Computed values

Calculations on the gas-phase reaction MoI4 + SiH4 → MoHI3 + SiH3I with transition-state theory on PBE0-D3(BJ) (remark: not checked against measurements; oxidative addition wasn't searched) yield a log10(k′/s⁻¹), with k′ the pseudo-first-order rate constant at 100 Pa co-reactant and 200 °C of -5.1, a log10(k′/s⁻¹), with k′ the pseudo-first-order rate constant at 100 Pa co-reactant and 300 °C of -3.6 and a log10(k′/s⁻¹), with k′ the pseudo-first-order rate constant at 100 Pa co-reactant and 400 °C of -2.6.

With transition-state theory on ωB97M(2)//PBE0-D3(BJ), we obtain for the gas-phase reaction Ir(hfac)(C2H4)2 + H2 → IrH(C2H4)2 + Hhfac (hfac: hexafluoroacetylacetonato) (remark: not checked against measurements; the saddle lies below the separated products; oxidative addition wasn't searched) a log10(k′/s⁻¹), with k′ the pseudo-first-order rate constant at 100 Pa co-reactant and 200 °C of -8.0, a log10(k′/s⁻¹), with k′ the pseudo-first-order rate constant at 100 Pa co-reactant and 300 °C of -5.8 and a log10(k′/s⁻¹), with k′ the pseudo-first-order rate constant at 100 Pa co-reactant and 400 °C of -4.3.

With transition-state theory on r2SCAN-D4//PBE0-D3(BJ), we obtain for the gas-phase reaction Hf(OEt)4 + HF → HfF(OEt)3 + EtOH (remark: not checked against measurements; the saddle lies below the separated products; the reactants first form a complex; the barrier from the reactants' complex may be much higher) a log10(k′/s⁻¹), with k′ the pseudo-first-order rate constant at 100 Pa co-reactant and 300 °C of 6.1 and a log10(k′/s⁻¹), with k′ the pseudo-first-order rate constant at 100 Pa co-reactant and 400 °C of 5.4.

Calculations on the gas-phase reaction HfF4 + H2S → HfF3(SH) + HF with transition-state theory on ωB97M-V//PBE0-D3(BJ) (remark: not checked against measurements; the saddle lies below the separated products; the barrier from the reactants' complex may be much higher) yield a log10(k′/s⁻¹), with k′ the pseudo-first-order rate constant at 100 Pa co-reactant and 200 °C of -2.7, a log10(k′/s⁻¹), with k′ the pseudo-first-order rate constant at 100 Pa co-reactant and 300 °C of -1.7 and a log10(k′/s⁻¹), with k′ the pseudo-first-order rate constant at 100 Pa co-reactant and 400 °C of -0.9.

Calculations on the gas-phase reaction Ru(EtCp)2 + HF → Ru(EtCp)F + EtCpH with transition-state theory on ωB97M-V//PBE0-D3(BJ) (remark: not checked against measurements; the saddle lies below the separated products; the barrier from the reactants' complex may be much higher) yield a log10(k′/s⁻¹), with k′ the pseudo-first-order rate constant at 100 Pa co-reactant and 200 °C of -16.6, a log10(k′/s⁻¹), with k′ the pseudo-first-order rate constant at 100 Pa co-reactant and 300 °C of -12.5 and a log10(k′/s⁻¹), with k′ the pseudo-first-order rate constant at 100 Pa co-reactant and 400 °C of -10.1.

Calculations on the gas-phase reaction Ni(MeCp)2 + H2 → Ni(MeCp)H + MeCpH with transition-state theory on CCSD(T)//PBE0-D3(BJ) (remark: not checked against measurements; the saddle lies below the separated products; a large T1 diagnostic; the program warned about an electronic state; oxidative addition wasn't searched) yield a log10(k′/s⁻¹), with k′ the pseudo-first-order rate constant at 100 Pa co-reactant and 200 °C of -15.6, a log10(k′/s⁻¹), with k′ the pseudo-first-order rate constant at 100 Pa co-reactant and 300 °C of -12.2 and a log10(k′/s⁻¹), with k′ the pseudo-first-order rate constant at 100 Pa co-reactant and 400 °C of -9.8.

With transition-state theory on PBE0-D3(BJ), we obtain for the gas-phase reaction SiMe3(NC4H8) + H2O → SiMe2(NC4H8)(OH) + CH4 (NC4H8: pyrrolidino) (remark: not checked against measurements; the barrier from the reactants' complex may be much higher) a log10(k′/s⁻¹), with k′ the pseudo-first-order rate constant at 100 Pa co-reactant and 200 °C of -17.9, a log10(k′/s⁻¹), with k′ the pseudo-first-order rate constant at 100 Pa co-reactant and 300 °C of -14.4 and a log10(k′/s⁻¹), with k′ the pseudo-first-order rate constant at 100 Pa co-reactant and 400 °C of -12.0.

Calculations on the gas-phase reaction Ta(NtBu)(NEtMe)3 + H2O → Ta(NtBu)(NEtMe)2(OH) + HNEtMe with transition-state theory on PBE0-D3(BJ) (remark: not checked against measurements; the reactants first form a complex; the barrier from the reactants' complex may be much higher) yield a log10(k′/s⁻¹), with k′ the pseudo-first-order rate constant at 100 Pa co-reactant and 200 °C of 2.5, a log10(k′/s⁻¹), with k′ the pseudo-first-order rate constant at 100 Pa co-reactant and 300 °C of 2.4 and a log10(k′/s⁻¹), with k′ the pseudo-first-order rate constant at 100 Pa co-reactant and 400 °C of 2.3.

Calculations on the gas-phase reaction InI3 + HF → InFI2 + HI with transition-state theory on ωB97M(2)//ωB97M-V (remark: not checked against measurements; the saddle lies below the separated products; the barrier from the reactants' complex may be much higher) yield a log10(k′/s⁻¹), with k′ the pseudo-first-order rate constant at 100 Pa co-reactant and 200 °C of -2.1, a log10(k′/s⁻¹), with k′ the pseudo-first-order rate constant at 100 Pa co-reactant and 300 °C of -1.2 and a log10(k′/s⁻¹), with k′ the pseudo-first-order rate constant at 100 Pa co-reactant and 400 °C of -0.5.

Calculations on the gas-phase reaction Li(dmap) + H2O → Li(OH) + Hdmap (dmap: 1-dimethylamino-2-propoxo) with transition-state theory on ωB97M(2)//PBE0-D3(BJ) (remark: not checked against measurements; the saddle lies below the separated products; the reactants first form a complex; the barrier from the reactants' complex may be much higher) yield a log10(k′/s⁻¹), with k′ the pseudo-first-order rate constant at 100 Pa co-reactant and 200 °C of 2.7, a log10(k′/s⁻¹), with k′ the pseudo-first-order rate constant at 100 Pa co-reactant and 300 °C of 3.5 and a log10(k′/s⁻¹), with k′ the pseudo-first-order rate constant at 100 Pa co-reactant and 400 °C of 4.1.

Calculations on the gas-phase reaction Ru(EtCp)Me(CO)2 + H2 → Ru(EtCp)H(CO)2 + CH4 with transition-state theory on ωB97M(2)//PBE0-D3(BJ) (remark: not checked against measurements; oxidative addition wasn't searched) yield a log10(k′/s⁻¹), with k′ the pseudo-first-order rate constant at 100 Pa co-reactant and 200 °C of -19.0, a log10(k′/s⁻¹), with k′ the pseudo-first-order rate constant at 100 Pa co-reactant and 300 °C of -14.9 and a log10(k′/s⁻¹), with k′ the pseudo-first-order rate constant at 100 Pa co-reactant and 400 °C of -12.0.

With transition-state theory on ωB97M-V//PBE0-D3(BJ), we obtain for the gas-phase reaction MoF6 + H2 → MoHF5 + HF (remark: not checked against measurements) a log10(k′/s⁻¹), with k′ the pseudo-first-order rate constant at 100 Pa co-reactant and 200 °C of -14.1, a log10(k′/s⁻¹), with k′ the pseudo-first-order rate constant at 100 Pa co-reactant and 300 °C of -10.8 and a log10(k′/s⁻¹), with k′ the pseudo-first-order rate constant at 100 Pa co-reactant and 400 °C of -8.5.

Calculations on the gas-phase reaction Ti(C5Me5)(OMe)3 + H2O → Ti(C5Me5)(OH)(OMe)2 + MeOH with transition-state theory on r2SCAN-D4//PBE0-D3(BJ) (remark: not checked against measurements; the saddle lies below the separated products; the barrier from the reactants' complex may be much higher) yield a log10(k′/s⁻¹), with k′ the pseudo-first-order rate constant at 100 Pa co-reactant and 200 °C of 0.2, a log10(k′/s⁻¹), with k′ the pseudo-first-order rate constant at 100 Pa co-reactant and 300 °C of 0.5 and a log10(k′/s⁻¹), with k′ the pseudo-first-order rate constant at 100 Pa co-reactant and 400 °C of 0.7.

With transition-state theory on ωB97M-V//PBE0-D3(BJ), we obtain for the gas-phase reaction BMe3 + HF → BMe2F + CH4 (remark: not checked against measurements; the barrier from the reactants' complex may be much higher) a log10(k′/s⁻¹), with k′ the pseudo-first-order rate constant at 100 Pa co-reactant and 200 °C of -5.8, a log10(k′/s⁻¹), with k′ the pseudo-first-order rate constant at 100 Pa co-reactant and 300 °C of -4.3 and a log10(k′/s⁻¹), with k′ the pseudo-first-order rate constant at 100 Pa co-reactant and 400 °C of -3.2.

Calculations on the gas-phase reaction Ti(C5Me5)(OMe)3 + H2 → Ti(C5Me5)H(OMe)2 + MeOH with transition-state theory on CCSD(T)//PBE0-D3(BJ) (remark: not checked against measurements) yield a log10(k′/s⁻¹), with k′ the pseudo-first-order rate constant at 100 Pa co-reactant and 200 °C of -11.2, a log10(k′/s⁻¹), with k′ the pseudo-first-order rate constant at 100 Pa co-reactant and 300 °C of -8.7 and a log10(k′/s⁻¹), with k′ the pseudo-first-order rate constant at 100 Pa co-reactant and 400 °C of -6.8.

With transition-state theory on PBE0-D3(BJ), we obtain for the gas-phase reaction In(OiPr)3 + H2O → In(OH)(OiPr)2 + iPrOH (remark: not checked against measurements; the saddle lies below the separated products; the reactants first form a complex; the barrier from the reactants' complex may be much higher; at the collision or kT/h limit) a log10(k′/s⁻¹), with k′ the pseudo-first-order rate constant at 100 Pa co-reactant and 300 °C of 6.9.